LaLuO₃ (space group #156), (11-20) facet, t_film = 7.5 Å
functional: PET-OMat-S+D3(BJ) (machine-learned potential)
surface energy: 1.28 J/m2

SrRh₂O₆ (space group #162), neutral O self-interstitial (Oᵢ), cell size N_atoms = 27
functional: DFT (r2SCAN)
largest spin moment on one atom: 0.960 μB

MoP₂ (space group #36), Ni-on-Mo substitution (Ni_Mo), 1 out of 12
functional: r2SCAN+rVV10
substitution energy: 2.24 eV

Y₆P₅As (space group #12), (010) facet, t_film = 17.9 Å
functional: hybrid DFT (HSE06)
theoretical band gap: 0.00 eV